* quartz-type germanium dioxide, Ta_Ge: DD-RSH-CAM (remark: this method missed its lab check) q_max (stable charge states) 1 e, lowest stable charge state q -1 e
* the reaction SiI2CH2CHCH2* → SiICH2CHCH2* + I* on Si-terminated PtSi(011) (axes b < a < c): harmonic transition-state theory on r2SCAN+rVV10//rev-vdW-DF2 (remark: the same calculation in rev-vdW-DF2 missed its lab check on barriers) log10 of the rate constant of the forward reaction in s⁻¹ at 200 °C 10.9, log10 of the rate constant of the forward reaction in s⁻¹ at 300 °C 11.2, log10 of the rate constant of the forward reaction in s⁻¹ at 400 °C 11.4, log10 k_b (s⁻¹ per site, unit coverages) at 300 °C 7.4
* surface reaction Ti(NH₂)Cl₂_ads → Ti(NH₂)Cl_ads + Cl_ads on TiN(100), N/Ti termination: rev-vdW-DF2 Ti–Cl distance in the transition state, breaking bond 3.50 angstrom, magnitude of the imaginary vibrational wavenumber at the saddle point, slab kept rigid 63 cm⁻¹, Q_ads^TS (Bader, net) -0.64 e, zero-point energy contribution to the forward activation barrier -0.01 eV
* bare W(110) surface, tetraisopropoxohafnium adsorbed, 1.48 nm² surface unit cell: r2SCAN+rVV10 dipole moment change per cell upon adsorption (positive end outward = positive) 1.23 e Å, ΔΦ -1.50 eV, ZPVE contribution to the adsorption energy -0.03 eV, adsorption entropy from harmonic vibrational frequencies at 250 °C and 1 bar -289 J/(mol K)
* α-quartz silica (No. 154), N_O-Fᵢ pair, charge +1, spin 1/2, about C1 symmetry, nucleus: O with 2 Si at 1.58 to 1.64 Å, 2.68 Å from the atom with the most spin: r2SCAN on HSE06 geometries (remark: in a test radical the isotropic part was over 25% off the all-electron value) isotropic hyperfine parameter a for ¹⁷O -3.47 MHz, ¹⁷O dipolar hyperfine coupling T (A∥ = a_iso + 2T) -4.99 MHz
* zircon-type hafnium silicate, Hᵢ, charge -1, C2h symmetry, local vibrational mode: the 2nd highest of 2, a bend or wag of H across its bonds to Si and Si: r2SCAN harmonic frequency 1458 cm⁻¹
* B32 LiCd: RPBE + Boltzmann transport with electron-phonon scattering (remark: the same calculation in r2SCAN missed its lab check on Hall coefficients for a constant mean free path) ordinary R_H at 295 K (low-field limit, negative if electron-like) 1.54 ×10⁻¹⁰ m³/C, phonon-limited Hall mobility μ_H at 295 K 14 cm²/(V s)
* ZnO (space group P6_3mc) doped with 5.9×10²⁰ cm⁻³ of In replacing 1.39% of the Zn atoms, regularly spaced neutral dopants, constrained to the pristine r2SCAN cell, no SO coupling: r2SCAN (remark: the same calculation in HSE06 missed its lab check) optical band gap widening of the undoped host with the same number of electrons in the rigid-band model 0.956 eV, m*_opt (undoped host, rigid bands, same electron concentration) 0.395 m₀, rigid-band unscreened plasma energy of the pristine host at equal electron density 1.43 eV
* amorphous Ta₂O₅ surface bearing 4.7 OH per square nanometer, etch step *Ta + *OH + HF(g) → *Ta-F + H2O(g) (HF turning OH into H2O), at a site with one Ta that starts bonded to O at 1.88, O at 1.93, O at 1.98, O at 2.01, O at 2.02 and O at 2.14 Å, 1.27 nm² cell: r2SCAN+rVV10 (remark: one patch of a glass that a learned potential made; the saddle covers only a later part of the step; the surface is metastable, as it has a lower form) change Δp in the outward component of the cell's electric dipole moment from the starting surface to the activated complex -0.23 e Å
* W(CO)6 adsorbed on 4H-SiC(0001), with one OH on each top Si atom, coverage 1.02 per nm², intact: ωB97M-V//r2SCAN+rVV10 (remark: not checked against measurements; an idealized termination) energy of adsorption, negative when adsorption is favorable -0.45 eV
* reaction 2 NH* → NH2* + N* on Hf/N-terminated HfN(100): r2SCAN+rVV10//rev-vdW-DF2 (remark: not checked against measurements; the program warned about an electronic state) surface reaction energy ΔE, each adsorbate in its own cell 0.36 eV
* Σ13 (510)[001] symmetric tilt grain boundary in C11b MoSi2: r2SCAN r_max of interstitial sites (site centre to nearest nucleus) 1.98 angstrom
* CoSi₂ (cobalt disilicide) (No. 225), Ta_Si: optB86b-vdW on r2SCAN geometries (remark: not checked against measurements) E_sol(Ta), μ_Ta = E_bulk(Ta), μ_Si = E_bulk(Si) 0.51 eV
* V_O near the interface of SiO₂ and Si₃N₄, with SiO₂ on top, site in the amorphous SiO₂ film, 4.1 Å off interface 2, CN = 2 (Si): HISS (remark: one site in one model; not converged with the cell's size; the same calculation in HSE06 missed its lab check) trap energy E_T − E_V for the +2/+1 transition, with respect to the a-Si₃N₄ valence band 1.85 eV, trap energy E_T − E_V for the +1/-1 transition, with respect to the a-Si₃N₄ valence band 2.45 eV
* gaseous Rh(OAc)2⁻, singlet, anion of: bis(acetato)rhodium: B2GP-PLYP-D3(BJ)//ωB97X-D3(BJ) electronic energy of the triplet state with respect to the singlet state 0.29 eV
* non-crystalline Ga-Zn oxide of metal composition Ga:Zn = 1:5, Zn atom (neighbours O at 1.91, 1.96, 2.01 and 2.17 Å; nearest metal Zn at 2.94 Å; 3.06 Å from the defect) at interstitial H (charge 0; as H on metal; nearest metals Zn at 1.7 Å, Zn at 1.8 Å, Zn at 3.1 Å, Zn at 3.3 Å and Ga at 3.3 Å): r2SCAN (remark: a learned potential made the glass; the structure isn't a minimum in HSE06; the isotropic part lacks core polarization; this form is never the stable one in HSE06) isotropic ⁶⁷Zn hyperfine coupling constant -4.6 MHz, principal value of A(⁶⁷Zn) with the smallest magnitude -3.5 MHz, intermediate-magnitude principal component of the zinc-67 hyperfine interaction -4.9 MHz, principal value of A(⁶⁷Zn) with the largest magnitude -5.5 MHz
* e + Si(NH₂) → Si+ + NH₂- + e (ion-pair production, gas phase): CCSD(T)//ωB97X-D3(BJ) (remark: not checked against measurements) 0 K thermochemical limit for the reaction 11.73 eV
* cubic diamond (carbon), Cᵢ, charge state -2: r2SCAN (remark: such values missed their lab check) C 1s E_B(defective) − E_B(pristine) in the initial-state picture for an atom 3.9 Å from the defect centre -4.57 eV
* a shorted capacitor of polar (Pca21) Hf0.5Zr0.5O2 (111) between Pt(111) electrodes, 6 cation planes thick, ordered alloy, fcc Pt strained to fit the film, abrupt single-domain model, polarization counted from cubic fluorite: PBEsol with a finer k-mesh on r2SCAN+rVV10 geometries (remark: the same calculation in HSE06 missed its lab check; an electrode reconstructed) n-type Schottky barrier with polarisation pointing away from the interface 2.10 eV, n-type Schottky barrier with polarisation pointing towards the interface 2.12 eV, p-type SBH (polarization away from the interface) 1.92 eV, p-type Schottky barrier with polarisation pointing towards the interface 1.90 eV
* displacement of 2 H₂O from [Zn(H₂O)₆]²⁺(aq) by C₂H₄NO₂⁻(aq) to form [Zn(C₂H₄NO₂)(H₂O)₄]⁺(aq), ligand, in any protonation state: acetohydroxamate: PBE0-D3(BJ)/SMD//B3LYP-D4 with 12 explicit outer waters (remark: the same calculation in ωB97M-V/SMD missed its lab check; the method's mean absolute error on like measurements is 2.2 log units) log K for binding at 25 °C 8.2
* SiO2 on Si(001) (model 3), Si dangling bond (backed by three Si, a model of the Pb1 centre) with added H near the interface, 1.1 Å into the Si from interface 1: HSE06 (remark: one site in one model; a lower structure may be missing; this method missed its lab check) passivation reaction energy ΔE_r (products minus reactants, H₂ molecules as the atom reservoir, E_F at mid-gap of Si) -1.05 eV
* LaIr₂B₂C (No. 139), r2SCAN-relaxed structure: HSE06 ρ₀λ product along a (constant mean free path approximation) 12.0 ×10⁻¹⁶ Ω m², ρ₀λ product along c (constant mean free path approximation) 15.9 ×10⁻¹⁶ Ω m², ρ_0λ from the directionally averaged conductivity in the constant-mean-free-path approximation 13.1 ×10⁻¹⁶ Ω m²
* (110) slab in vacuum with 10 cation layers cleaved from bulk rock-salt MgO (space group Fm-3m), 2×2 slab model with a 50 Å² cross section, 1 H₂O added to each of its two faces: r2SCAN+rVV10 (remark: the same calculation in HSE06 missed its lab check; sensitive to the arrangement of H; the k-mesh can miss a band edge) bulk-referenced ionization potential (average of the two surfaces) 5.83 eV
* the aqueous cleavage of the Si-N bond of Si(NH2)3-N(SiH3)2 (a cluster model of silicon nitride) by water (helped by H3PO4), 3 further explicit waters, etchant at 1 mol/L, an alternative to the lowest path found, associative path: ωB97M-V/SMD//B3LYP-D4 (remark: this method missed its lab check; ωB97M-V's Si-N barriers are far below those from measured etch rates) Gibbs free energy barrier at 25 °C (largest rise from the reactants or any preceding minimum) 96.2 kJ/mol
* amorphous HfO2 with 6.7 OH per nm², after adsorbing 6.7 HF per nm², 1.20 nm² cell: r2SCAN+rVV10 (remark: a rebuilt layer, which a real surface needn't reach; one patch of a glass that a learned potential made) mean net atomic charge (Bader) of added H with 1 O neighbours 0.64 e, r(H-O), average bond length for added H atoms bonded to 1 O 0.981 angstrom
* interstitial H at the coincidence interface of tetragonal MoSi2(110) with TiN(001), one solute atom per 1.06 nm², matched at 6:12 surface cells, rotated by 1.7°, TiN strained by 2.7% and -3.8%: PBEsol (remark: the same calculation in r2SCAN missed its lab check; an idealized interface, with no sites tried inside the TiN) Δ(2γ_int) per solute atom in the Rice-Wang model, solute on the MoSi₂ fracture surface (negative = embrittling) -0.41 eV
* acac ligand fragmentation (acac* → CH₃C(O)CHC(CH₂)O* + H*) on Ru(10-15), acac: acetylacetonate: r2SCAN+rVV10//rev-vdW-DF2 (remark: not checked against measurements) surface reaction energy ΔE, each adsorbate in its own cell -0.43 eV
* GaN (wurtzite), Y content 41.7% of cation sites, cell and ions relaxed to zero stress, single Ga₂₈Y₂₀N₄₈ SQS cell: r2SCAN+rVV10 (remark: not checked against measurements) electromechanical coupling factor kt² 14.6 %
* bare rutile SnO2(110), ordered monolayer of the phosphonic acid C18H39O3P (R-PO(OH)2 → RPO3H* + H*, R = octadecyl, H* on a surface anion), molecular coverage 4.66 nm⁻², 2 per periodic cell: r2SCAN+rVV10 on rev-vdW-DF2 geometries (remark: not checked against measurements; sensitive to the slab's thickness; not every molecule is bonded to the surface; protons moved, so the layer isn't quite the equation's product) grafting energy per molecule from the vapour onto the ungrafted surface (favourable when negative) -4.35 eV
* a-InGaZnO₄ cooled at a rate of 270 × 10¹² K/s, O atom (neighbours Ga at 1.88 Å (which has 5 O), Ga at 1.92 Å (5 O), In at 2.29 Å (6 O); 2.6 Å from the defect) at interstitial H (charge -1; as H on metal; nearest metals Ga at 1.6 Å, Zn at 2.5 Å, Zn at 2.8 Å, Ga at 3.1 Å and Ga at 3.2 Å): HSE06 ΔSCF on r2SCAN geometries (remark: not checked against measurements; a learned potential made the glass; usually not the lowest form at this charge; without the cell's charged background, about 0.2 eV higher per unit of positive charge) O 1s binding energy relative to the average for oxygen in the defect-free film 0.02 eV
* corundum (alumina), N_O-N_O pair, lowest-energy configuration for each charge state: DD-r2SCAN (remark: the supercell may bias an open shell's anisotropy; not checked against measurements) lowest diagonal component of the elastic dipole tensor in its principal axes, for charge state +2 and a Fermi level at the valence band edge (positive if it swells the crystal) 5.3 eV, elastic dipole tensor, middle principal component, q = +2, E_F at VBM, positive if the defect expands the lattice 11.2 eV, highest principal component of the elastic dipole tensor, P_max (charge state +2, Fermi level at the valence band maximum, positive for expansion of the host) 24.5 eV
* CHCHCC* fragmentation step giving C₂H₂* + C2* on an IrAl(110) slab with an Al/Ir mixed termination: r2SCAN+rVV10//rev-vdW-DF2 (remark: not checked against measurements) surface reaction energy ΔE, each adsorbate in its own cell -0.38 eV